Calculated properties

Within r2SCAN+rVV10, RbOsH₂Br₈ (space group P1̄, #2) is found to have a nearest-neighbour bond length d(H–Br) of 1.48 Å, a nearest-neighbour bond length d(Os–Br) of 2.44 Å and a nearest-neighbour bond length d(Rb–Br) of 3.66 Å.

Within r2SCAN, BiGaO3 (space group Pcca) is found to have a nearest-neighbour bond length d(Ga–O) of 1.85 Å and a nearest-neighbour bond length d(Bi–O) of 2.17 Å.

Within r2SCAN, Ti₂GeN (space group P6₃/mmc, #194) is found to have a nearest-neighbour bond length d(Ti–N) of 2.09 Å and a nearest-neighbour bond length d(Ti–Ge) of 2.70 Å.

LaIr₃ (space group R3̄m, #166) was studied in r2SCAN, where its minimum Ir–Ir interatomic distance equals 2.60 Å and its nearest-neighbour bond length d(La–Ir) equals 3.11 Å.